formula & space group & case & method & theoretical min. direct gap [eV] \\
\hline
GeSiO₄ & P222₁ & in the SnSiO₄ lattice & DFT (r2SCAN) & 4.483 \\
CsSrH₂F & P4/mmm & - & MN15 & 5.121 \\